Calculated properties

At the r2SCAN meta-GGA level, a Cr-for-Ti substitution (Cr<sub>Ti</sub>) in hafnium zirconium titanium nitride (HfZr<sub>2</sub>TiN<sub>4</sub>) (P-6m2) (1 in 4) (remark: doubtful: the cells may be in different spin or electronic states, so their differences needn't come from the stated change) shows a lattice constant a of 3.111 Å, a lattice constant c of 10.80 Å, a mean distance from the doped site to its 6 nearest neighbours of 2.189 Å and a change in volume per atom of -0.082 %.

At the HSE06 hybrid DFT level, a (1 1 0)-oriented surface of ruthenium niobium oxide (RuNbO<sub>4</sub>) (I4<sub>1</sub>md) (7.2 Å film) shows a largest spin moment on one atom of 0.725 μB.

According to HSE06 hybrid DFT, a (1 0 0)-oriented surface of Ni<sub>2</sub>Ge<sub>3</sub>O<sub>8</sub> (C2/m) (9.4 Å film) has an electron affinity of 2.45 eV.

At the PBEsol+DMFT level, a neutral vacancy on the Ni sublattice (V<sub>Ni</sub>) (site 2 of 5) in Cr-Ni-Ga compound CrNi<sub>14</sub>Ga (P4/mmm) (32-atom cell) shows a largest lasting moment of a d shell in the paramagnet of 2.446 μB and a largest instantaneous moment of a d shell of 3.078 μB.

At the HISS+SOC level, a (0 0 1)-oriented surface of scandium silver telluride (ScAgTe<sub>2</sub>) (P-42<sub>1</sub>m) (4.6 Å film) shows an ionization energy of 6.27 eV.

At the r2SCAN-L level, a neutral vacancy on the Cr sublattice (V<sub>Cr</sub>) in Nb-Cr compound NbCr (Pm-3m) (32-atom cell) shows a density of states within about 0.4 eV of the Fermi level of 1.114 states/eV per atom.

According to DFT (PBEsol), a (0 0 1)-oriented surface of Ta-W-Mo compound Ta<sub>3</sub>W<sub>2</sub>Mo<sub>2</sub> (P-1) (11.9 Å film) has a theoretical band gap of 0.00 eV.

According to MS0, K<sub>2</sub>SBr<sub>6</sub> (Fm-3m) has an electron effective mass of 0.36 electron masses.

At the HSE06 hybrid DFT level, Cr2Pd4AgAu (I4/mmm) (remark: doubtful: the cells may be in different spin or electronic states, so their differences needn't come from the stated change) shows a density of states within about 0.4 eV of the Fermi level of 0.315 states/eV per atom, a spin polarisation near the Fermi level of 20.67 % and a largest spin moment on one atom of 3.796 μB.

According to r2SCAN meta-GGA, a neutral vacancy on the P sublattice (V<sub>P</sub>) in scandium copper phosphide (ScCu<sub>4</sub>P<sub>2</sub>) (P4<sub>2</sub>/mnm) (28-atom cell) has a mean outward shift of the defect site's first shell of neighbours of -0.079 Å and a largest shift of a host atom of 0.243 Å.

At the HSE06 hybrid DFT level, a (11-20)-oriented surface of Sc<sub>4</sub>ZnC<sub>2</sub>Bi (P-6m2) (8.4 Å film) shows a theoretical band gap of 0.00 eV.

At the HSE06 hybrid DFT level, zirconium zinc silicide (Zr<sub>2</sub>ZnSi) (Amm2) (remark: doubtful: it includes the strain energy of another functional's geometry) shows a formation energy of -0.67 eV per atom.

According to BEEF-vdW, a Sn-for-As substitution (Sn<sub>As</sub>) (site 1 of 3) in In<sub>6</sub>NP<sub>2</sub>As<sub>3</sub> (P1) (1 in 12) (remark: doubtful: it includes the strain energy of another functional's geometry) has a substitution energy of 1.63 eV.

At the DFT (PBEsol) level, Sn substituting for Al in Pd3Al (I4/mcm) (1 in 8) shows a substitution energy of 0.67 eV.

According to rSCAN, the (001) surface of ScAu3 (Pmmn) (14.9 Å film) has a density of states within about 0.2 eV of the Fermi level of 0.438 states/eV per atom.

At the rev-vdW-DF2 level, a Cu-for-Au substitution (Cu<sub>Au</sub>) in Sr-Au-Ag compound SrAu<sub>3</sub>Ag<sub>2</sub> (P6/mmm) (1 in 18) (remark: doubtful: it includes the strain energy of another functional's geometry) shows a substitution energy of 0.36 eV.

According to HSE06 hybrid DFT, MgCuAgI4 (I-4) has a volume of 36.3 Å³ per atom.

According to WC, calcium palladium silver antimonide (Ca<sub>2</sub>Pd<sub>4</sub>AgSb<sub>3</sub>) (P-4m2) has a density of states within about 0.4 eV of the Fermi level of 0.450 states/eV per atom.

According to r2SCAN meta-GGA, the Pd-Zn compound PdZn<sub>5</sub> (Amm2) has a density of states within about 0.2 eV of the Fermi level of 0.249 states/eV per atom.

According to DFT (PBEsol), Sr<sub>2</sub>MgCd<sub>3</sub>Sb<sub>2</sub>Bi<sub>2</sub> (Cm) has a density of states within about 0.4 eV of the Fermi level of 0.052 states/eV per atom and an energy of mixing from SrMg2SbBi and SrCd2SbBi in the P3m1 structure of -2.105 meV/atom.

According to HSE06 hybrid DFT, Sc<sub>2</sub>Mn<sub>2</sub>FeCo<sub>3</sub>C<sub>2</sub> (Fmmm) has a theoretical band gap of 0.00 eV.

At the DFT (PBEsol) level, a (1 1 0)-oriented surface of Co-Pt compound CoPt<sub>2</sub> (I4<sub>1</sub>/amd) (6.7 Å film) shows a mean distance to the nearest neighbour of 2.522 Å, a distance between the film's outermost nuclei of 5.202 Å and a shortest distance between two atoms of 2.440 Å.

At the r2SCAN meta-GGA level, a (1 0 0)-oriented surface of thallium zinc fluoride (Tl<sub>2</sub>ZnF<sub>4</sub>) (I4/mmm) (8.2 Å film) shows an ionization energy of 6.58 eV.

According to PET-MAD-S 1.6 (machine-learned potential), a Se-for-Sb substitution (Se<sub>Sb</sub>) in In<sub>5</sub>NAs<sub>3</sub>Sb (R3m) (1 in 4) has a substitution energy of -1.14 eV.

According to DFT (PBEsol), a (1 0 0)-oriented surface of Yb-Ga-Al compound YbGa<sub>2</sub>Al<sub>2</sub> (I4/mmm) (8.3 Å film) has a work function of 4.21 eV.

According to DFT (PBEsol), a Hf-for-Y substitution (Hf<sub>Y</sub>) (8-fold site) in Mn5Si3-type Y<sub>5</sub>Si<sub>3</sub> (1 in 20) has a density of states within about 0.4 eV of the Fermi level of 0.716 states/eV per atom.

According to r2SCAN meta-GGA, a (1 0 0)-oriented surface of zirconium aluminum silicide (ZrAl<sub>2</sub>Si) (I4/mmm) (5.7 Å film) has a mean distance to the nearest neighbour of 2.694 Å, a distance between the film's outermost nuclei of 3.839 Å and a shortest distance between two atoms of 2.638 Å.

At the MS0 level, Se substituting for As in K2CaMgAs2 (P-4m2) (1 in 8) (remark: doubtful: it includes the strain energy of another functional's geometry) shows a substitution energy of -0.21 eV.

According to BEEF-vdW, a Pd-for-Pt substitution (Pd<sub>Pt</sub>) in V-Pt compound V<sub>7</sub>Pt (Im-3m) (1 in 4) has a density of states within about 0.4 eV of the Fermi level of 1.245 states/eV per atom.

According to r2SCAN meta-GGA, neutral interstitial Ga (Ga<sub>i</sub>) in indium gallium nitride (In<sub>2</sub>GaN<sub>3</sub>) (C222<sub>1</sub>) (24-atom cell, from the pure elements) has a formation energy of 6.00 eV.

According to HSE12s, a neutral Ca-on-Co antisite in Ca2CoTeO6 (P21/c) (40-atom cell) has a theoretical widest gap near the Fermi level of 4.691 eV, a theoretical gap between filled and empty levels of 4.691 eV, a net spin moment of the cell of 9 μB and a largest spin moment on one atom of 2.756 μB.

According to r2SCAN meta-GGA, a (11-20)-oriented surface of Si<sub>4</sub>CGe<sub>3</sub> (P3m1) (3.7 Å film) has a surface energy of 0.61 J/m².